crystal; measured; theory; remark; result
Au(001) bonded to baddeleyite-type HfO2(111); Au on HfO2: Schottky barrier for electrons = 3.7 eV (ALD film on (100) Si, internal photoemission); r²SCAN+rVV10 with HSE06 band edges; -; Schottky barrier Φn 2.30 eV
Nb6C5(021) deposited on AgGaSe2(101); -; r²SCAN+rVV10 with HSE06 band edges; this method failed a lab check: a barrier's change between two metals on one substrate; "Schottky barrier Φn -0.0319 eV; Schottky barrier Φp 1.42 eV"
Pm-3m SrHg(100) on P212121 BaGeO3(001); -; r²SCAN+rVV10 with HSE06 band edges; this method failed a lab check: a barrier's change between two metals on one substrate; "Schottky barrier Φn 1.51 eV; Schottky barrier Φp 3.99 eV"
Ag(110)/monolayer MoTe2 contact; -; r²SCAN+rVV10 with HSE06 band edges; this method failed a lab check: a barrier's change between two contacts, against spectra; "Schottky barrier Φn 0.404 eV; Schottky barrier Φp 0.972 eV"
Fm-3m Au(110) on Fm-3m Rb2O(110), fit 3; -; r²SCAN+rVV10 with HSE06 band edges; this method failed a lab check: a barrier's change between two metals on one substrate; "Schottky barrier Φn 2.11 eV; Schottky barrier Φp 0.632 eV"
Hf3Si2 on InP(110); -; r²SCAN with HSE06 band edges; "this method failed a lab check: a barrier's change between two contacts on one III–V crystal; this method failed a lab check: a barrier's change between two nitrides or other such compounds on Si or Ge"; "Schottky barrier Φn 0.321 eV; Schottky barrier Φp 1.02 eV"
Pd(111)/monolayer Sb2Te3 contact; -; r²SCAN+rVV10 with HSE06 band edges; this method failed a lab check: a barrier's change between two contacts, against spectra; "Schottky barrier Φn 0.0133 eV; Schottky barrier Φp 0.721 eV"
Ag(001) bonded to Li2CO3(001); -; r²SCAN+rVV10 with HSE06 band edges; -; Schottky barrier Φn 3.19 eV
Os(0001) deposited on As2S3(010); -; r²SCAN+rVV10 with HSE06 band edges; this method failed a lab check: a barrier's change between two metals on one substrate; "Schottky barrier Φn 1.40 eV; Schottky barrier Φp 1.31 eV"
Pm-3m CuAu3(110) on Pmc21 AlInN2(100) [wurtzite (11-20)]; -; r²SCAN+rVV10 with HSE06 band edges; this method failed a lab check: a barrier's change between two metals on one substrate; "Schottky barrier Φn 1.14 eV; Schottky barrier Φp 1.37 eV"
HfSiS/monolayer PdSe2 contact; -; r²SCAN+rVV10 with HSE06 band edges; this method failed a lab check: a barrier's change between two contacts, against spectra; "Schottky barrier Φn 0.996 eV; Schottky barrier Φp 1.25 eV"
NbGe2(10-10) deposited on tetragonal BaTiO3(110); -; r²SCAN+rVV10 with HSE06 band edges; this method failed a lab check: a barrier's change between two metals on one substrate; "Schottky barrier Φn 0.0303 eV; Schottky barrier Φp 3.25 eV"
TiN(100) deposited on Si(100), lattice match 4; TiN on Si: Schottky barrier for electrons = 0.49 eV, Schottky barrier for holes = 0.69 eV (p-type, as-deposited reactively sputtered TiN film); r²SCAN+rVV10 with HSE06 band edges; this method failed a lab check: a barrier's change between two metals on one substrate; "Schottky barrier Φn 0.966 eV; Schottky barrier Φp 0.149 eV"
Cu(110) deposited on RbTmO2(10-14), lattice match 2; -; r²SCAN+rVV10 with HSE06 band edges; "this method failed a lab check: a barrier's change between two metals on one substrate; 4f levels left out"; "Schottky barrier Φn 1.75 eV; Schottky barrier Φp 3.37 eV"
NiGe(101) deposited on Zn3P2(101); -; r²SCAN+rVV10 with HSE06 band edges; this method failed a lab check: a barrier's change between two metals on one substrate; "Schottky barrier Φn 0.551 eV; Schottky barrier Φp 0.620 eV"
Hf3AlN(021) deposited on BaS3(001); -; r²SCAN+rVV10 with HSE06 band edges; this method failed a lab check: a barrier's change between two metals on one substrate; "Schottky barrier Φn 0.281 eV; Schottky barrier Φp 2.17 eV"
Ni(111) deposited on CdZnTe2(100) [zincblende (110)]; -; r²SCAN+rVV10 with HSE06 band edges; this method failed a lab check: a barrier's change between two metals on one substrate; "Schottky barrier Φn 0.501 eV; Schottky barrier Φp 1.03 eV"
Ti3Al(10-10) deposited on monoclinic Al2O3(100); -; r²SCAN+rVV10 with HSE06 band edges; this method failed a lab check: a barrier's change between two metals on one substrate; "Schottky barrier Φn 1.97 eV; Schottky barrier Φp 4.67 eV"
MoP(0001) deposited on PdS2(001); -; r²SCAN+rVV10 with HSE06 band edges; this method failed a lab check: a barrier's change between two metals on one substrate; "Schottky barrier Φn 0.454 eV; Schottky barrier Φp 0.452 eV"
HfTe2(0001) deposited on Ba5Ta4O15(0001); -; r²SCAN+rVV10 with HSE06 band edges; this method failed a lab check: a barrier's change between two metals on one substrate; "Schottky barrier Φn 2.87 eV; Schottky barrier Φp 1.48 eV"
graphite/monolayer PtTe2 contact; -; r²SCAN+rVV10 with HSE06 band edges; this method failed a lab check: a barrier's change between two contacts, against spectra; "Schottky barrier Φn 0.528 eV; Schottky barrier Φp 0.123 eV"
ZrS(001) deposited on hexagonal BN(0001); -; r²SCAN+rVV10 with HSE06 band edges; this method failed a lab check: a barrier's change between two metals on one substrate; "Schottky barrier Φn 2.13 eV; Schottky barrier Φp 3.39 eV"
HfN on CdZnTe2(001); -; r²SCAN with HSE06 band edges; "this method failed a lab check: a barrier's change between two contacts on one III–V crystal; this method failed a lab check: a barrier's change between two nitrides or other such compounds on Si or Ge"; "Schottky barrier Φn 0.937 eV; Schottky barrier Φp 0.540 eV"
Ba2Nb5O9(001) deposited on IrF3(10-11); -; r²SCAN+rVV10 with HSE06 band edges; this method failed a lab check: a barrier's change between two metals on one substrate; "Schottky barrier Φn 1.73 eV; Schottky barrier Φp 1.50 eV"
Si(100)/ErSi interface; ErSi on Si: Schottky barrier for electrons = 0.28 eV (film, to inversion layer on p-type Si), Schottky barrier for holes = 0.84 eV (p-type substrate); r²SCAN with HSE06 band edges; "this method failed a lab check: a barrier's change between two contacts on one III–V crystal; this method failed a lab check: a barrier's change between two nitrides or other such compounds on Si or Ge; 4f levels left out"; "Schottky barrier Φn 0.427 eV; Schottky barrier Φp 0.692 eV"
Fm-3m HfN(100) on F-43m NbRuSb(100); -; r²SCAN+rVV10 with HSE06 band edges; this method failed a lab check: a barrier's change between two metals on one substrate; "Schottky barrier Φn 0.324 eV; Schottky barrier Φp 0.670 eV"
LiPd(10-11) deposited on KO(110), lattice match 3; -; r²SCAN+rVV10 with HSE06 band edges; this method failed a lab check: a barrier's change between two metals on one substrate; "Schottky barrier Φn 1.61 eV; Schottky barrier Φp 2.63 eV"
P63/mmc C(0001) on R-3 CaPdF6(01-12); -; r²SCAN+rVV10 with HSE06 band edges; this method failed a lab check: a barrier's change between two metals on one substrate; "Schottky barrier Φn 0.657 eV; Schottky barrier Φp 3.78 eV"
Pnma TiSi(001) on F-43m InAs(110); -; r²SCAN+rVV10 with HSE06 band edges; this method failed a lab check: a barrier's change between two metals on one substrate; "Schottky barrier Φn -0.382 eV; Schottky barrier Φp 0.672 eV"
Im-3m Ta(110) on Pnma LaGaO3(001), fit 2; -; r²SCAN+rVV10 with HSE06 band edges; this method failed a lab check: a barrier's change between two metals on one substrate; "Schottky barrier Φn 1.38 eV; Schottky barrier Φp 4.12 eV"
Pb(110)/monolayer MoSi2N4 contact; -; r²SCAN+rVV10 with HSE06 band edges; this method failed a lab check: a barrier's change between two contacts, against spectra; "Schottky barrier Φn 0.0966 eV; Schottky barrier Φp 2.28 eV"
GaN covered by amorphous Al0.8Ca0.2O1.02N0.25; -; r²SCAN with hybrid band edges; "a learned potential made the glass; this method failed a lab check: barrier for electrons"; ΔEc (Al0.8Ca0.2O1.02N0.25 relative to GaN) 2.10 eV